Simulation summary

DFT (r2SCAN) predicts that Cu2FeGaS4 (copper iron gallium sulfide) in P222_1 has an average volume per atom of 18.4 Å^3/atom. DFT (r2SCAN) gives PtSn2S6 (platinum tin sulfide) in P-31m a formation energy from the elements of -0.51 eV atom⁻¹.